| Crystal | Case | Theory | Remark | Result |
|---|---|---|---|---|
| gas-phase reaction Al(C2H5)2Cl → AlH(C2H5)Cl + C2H4 | - | ωB97M(2)//PBE0-D3(BJ) | the same calculation in ωB97M-V missed its lab check | enthalpy of reaction at 298 K 124.7 kJ mol⁻¹ |
| Si(100)-(2×1), with one H on each dimer atom | surface Si atom (bonded to H and 2 Si, and to Sn of the adsorbate; 0.1 Å above the adsorbate-free surface's top heavy atom) beside reacted Sn(NMe2)4 (split into C6H18N3Sn (on Si) and C2H6N (on Si)), coverage 0.85 per nm² | PBEsol ΔSCF on r²SCAN+rVV10 geometries | its lab check passed, but had no case like this; other products may be lower | Si 2p3/2 core ionization energy (relative to the vacuum level of the surface with no adsorbate, calibrated using one experimental peak) 104.23 eV; Si 2p3/2 relative binding energy (substrate line set to zero) 0.24 eV |